r²SCAN+rVV10 predicts that the etch step (*NH)(*O)2SiF + HCl(g) → (*NH)(*O)SiClF + *OH (HCl breaking the Si-O back bond; NH in place of one of the site's O neighbours) on α-cristobalite SiO2(101) surface with 4.9 single silanols/nm² (1.63 nm² cell) (remark: not checked against measurements) has an adsorption energy before reaction (negative if bound) of -0.35 eV, a reaction energy (from the separated reactants to the product) of 0.76 eV and a reaction energy (from the separated reactants to the product, at the best site found) of 0.10 eV. rev-vdW-DF2 gives CH2CH2I on F-precovered Ru(0001) (11.8 F/nm²) (1.02 nm² cell) a net Bader charge on the adsorbate of 0.42 e, a work function change on adsorption of -1.19 eV and a highest harmonic wavenumber of the adsorbate of 3091 cm-1. harmonic transition-state theory on r²SCAN+rVV10//rev-vdW-DF2 gives Ti(N(CH3)2)4* → Ti(N(CH3)2)3* + N(CH3)2* on the Si/Ti-terminated Ti5Si3(0001) surface (remark: the same calculation in rev-vdW-DF2 missed its lab check on barriers; run without spin, with rev-vdW-DF2's change with spin added; the program warned about an electronic state) a log10 of the forward rate constant in s⁻¹ (200 °C) of 4.7, a log10 of the forward rate constant in s⁻¹ (300 °C) of 5.9, a log10 of the forward rate constant in s⁻¹ (400 °C) of 6.8, a log10 of the backward rate constant in s⁻¹ (300 °C, per site at unit coverages) of -5.2 and a log10 of the reaction probability per collision from the gas (300 °C) of 0.0. r²SCAN+rVV10//rev-vdW-DF2 predicts that the reaction Ni(CH2CHCH2)2* → Ni(CH2CHCH2)* + CH2CHCH2* on Ni-terminated δ-Ni2Si(100) (axes b < a < c) precovered with 2.9 N(CH3)2 per nm² (1.05 nm² cell) (remark: the same calculation in rev-vdW-DF2 missed its lab check on clean surfaces' barriers; the layer rearranges into a higher form than its reference, and a lower one may exist; DFT didn't follow the whole path) has an energy of the transition state relative to the gas-phase reactant of -1.50 eV. RPBE//r²SCAN+rVV10 gives the etch step (*Si)2SiI2 + I(g) → (*Si)SiI3 + *Si• (I• breaking the Si-Si back bond; once the site has reacted with 1 HI) on dimer-reconstructed Si(100)-(2×1) surface with each dimer atom capped by one H (1.18 nm² cell) (remark: r2SCAN+rVV10 missed its lab check on barriers; a barrierless path may exist; a structure isn't fully relaxed; its electronic state is in doubt; semilocal DFT tends to lower or remove radicals' barriers; without the halogen atom's spin-orbit coupling) a transition-state energy (relative to the separated reactants) of 0.14 eV. HSE06 ΔSCF on r²SCAN geometries predicts that Cu replacing Ga in alpha-gallium mononitride (charge -2, atom: Cu with 4 N at 2.03 to 2.08 Å, part of the defect) (remark: such values missed their lab check, which had only other elements) has a core-level Cu 2p binding-energy shift (relative to interstitial Cu at charge +1) of -4.40 eV. rev-vdW-DF2 predicts that the surface reaction MoO2F2(ads) + Al(ads) → MoO2F(ads) + AlF(ads) on Mo(110) bearing 14.3 preadsorbed Al per nm² (1.12 nm² cell) (remark: this method missed its lab check on clean surfaces' barriers; an adsorbed state may be short-lived; it may split as it lands; the path may rise further; only an estimate, as no saddle converged; further bonds break past the saddle) has an activation barrier from the separately adsorbed reactants of 0.73 eV. TASK gives O on N's site with added H near the interface of Si3N4 on the polar faces of Al0.25Ga0.75N (4.1 Å into the Al0.25Ga0.75N from interface 1, the metal face, (0001), of Al0.25Ga0.75N against Si3N4) (remark: one site in one model; a metastable level in HSE06; the passivant doesn't stay bonded at the defect; its depth differs with its charge; the same calculation in HSE06 missed its lab check) a transition level above valence band of Al0.25Ga0.75N (+2/+1) of 2.75 eV. HISS gives an O vacancy with added NH near the interface of orthorhombic HfO2(100) on amorphous SiO2 (0.7 Å into the orthorhombic HfO2 from interface 1) (remark: one site in one model; a lower state of another sort isn't counted; the passivant doesn't stay bonded at the defect; includes a wider rearrangement of the stack; its depth differs with its charge; not checked against measurements) a binding energy (positive if bound) relative to a free NH radical (Fermi level at the VBM of orthorhombic HfO2) of 11.64 eV. PBE0-D3(BJ)/SMD//B3LYP-D4 predicts that aqueous OH⁻ attack on the Si-H bond of the H-rich nitride or polysilazane model cluster SiH2(NH2)-H (3 further explicit waters, etchant at 1 mol/L, associative path) (remark: this method missed its lab check) has a Gibbs energy barrier at 25 °C (largest rise from the reactants or any minimum reached first) of 44.7 kJ/mol and a log10 of the Eyring rate per bond in s⁻¹ (25 °C, 1 mol/L of etchant) of 5.0. PBEsol on r²SCAN geometries predicts that Fe impurity in iridium monosilicide [Pnma] (rich limits set by the pure elements or spontaneous vacancies, ignoring other compounds) (remark: not checked against measurements) has an equilibrium activation energy of diffusion as an interstitial, from its most stable site (Ir-rich) of 2.64 eV and an equilibrium activation energy of diffusion as an interstitial, from its most stable site (Si-rich) of 4.10 eV. harmonic transition-state theory on r²SCAN+rVV10//rev-vdW-DF2 gives the dissociation of adsorbed Mo(OH)Cl4 into adsorbed MoCl4 and OH on the Si-terminated Mo5Si3(110) surface (remark: the same calculation in rev-vdW-DF2 missed its lab check on barriers; a bond is so stretched that an adsorbate may be little more than its pieces) a log10 of the backward rate constant in s⁻¹ (300 °C, per site at unit coverages) of 6.5.